DFT results

compound, symmetry, system, theory, result, measured
La2GeTe, R-3m, -, PBE, ΔH_f -1.27 eV/atom, -
CaLaIr7, R-3m, -, PBE, magnetization M 0.00 Bohr magnetons per atom, -
monoclinic MoO5Tl4, Cc, -, r2SCAN, crystal density 7.03 g/cm³; energy relative to competing phases 25 meV atom⁻¹; atomisation energy per atom 4.16 eV/atom, -
Cs2AgBiCl6 double perovskite, Fm-3m, -, r2SCAN, crystal density 4.17 g/cm³; energy relative to competing phases -19 meV atom⁻¹; atomisation energy per atom 3.02 eV/atom, -
RbCoSn3, P63/mmc, -, r2SCAN+rVV10, ΔH_f -0.06 eV/atom, -
MgAuGa, F-43m, -, r2SCAN, magnetization M 0.00 Bohr magnetons per atom, -
monoclinic Fe3Ge2NiSi2Y2, C2, -, r2SCAN, mean atomic volume 15.9 A^3/atom, -
orthorhombic NiP, Pbca, -, r2SCAN, crystal density 5.96 g/cm³; atomisation energy per atom 4.49 eV/atom; total DOS at the Fermi energy 0.293 per eV per atom, -
tetragonal BiRbSr, P4/nmm, -, r2SCAN, magnetization M 0.00 Bohr magnetons per atom, -
monoclinic GeHO5P, Cc, -, r2SCAN+D4, calculated minimum direct band gap 4.81 eV, -
monoclinic MgMoO6Sr2, C2/m, -, PBE, magnetization M 0.00 Bohr magnetons per atom, -
cubic B4DyNi4, F-43m, spin polarisation off, PBE, mean atomic volume 10.0 A^3/atom, -
NaCu3O4, Pm-3n, compare: mixture, PBEsol, GGA-PBEsol atomic volume 9.82 A^3/atom; PBEsol formation energy -0.810 eV/atom; largest magnetic moment on any atom in GGA-PBEsol 0.00 μB, -
Eu(OH)I2, P21/m, -, r2SCAN, mean atomic volume 26.6 A^3/atom, -
CuMnF5, P-1, -, r2SCAN, mean atomic volume 12.5 A^3/atom, -
orthorhombic AgKTe, Cmme, -, r2SCAN, mean atomic volume 39.0 A^3/atom, -
monoclinic O5PbSiTi, C2/c, -, HSE06, calculated band gap E_g 3.20 eV, -
tetragonal Cu2KS2, I4/mmm, -, PBEsol, magnetization M 0.00 Bohr magnetons per atom, -
famatinite Cu3S4Sb, I-42m, -, r2SCAN, calculated band gap E_g 0.00 eV, "band gap = 0.74 eV (famatinite, 298 K)"
KVO2, R-3m, -, r2SCAN, mean atomic volume 12.2 A^3/atom, -
RbAsO2, Pbcm, -, r2SCAN+rVV10, modulus of rigidity (G) 15 GPa; E-modulus 37 GPa, -
tetragonal F4K2MnO, P4/mmm, -, r2SCAN+U, ΔH_f -2.71 eV/atom, -
tetragonal AsBaFe2P, I4mm, -, r2SCAN, calculated band gap E_g 0.00 eV, -
trigonal NNbO, P3m1, -, r2SCAN+rVV10, crystal density 5.24 g/cm³; energy relative to competing phases 356 meV atom⁻¹; atomisation energy per atom 6.50 eV/atom, -